{"compound": "GdAgO2", "space_group": "R-3m", "method": "r2SCAN", "magnetic moment [μB per atom]": 0.00}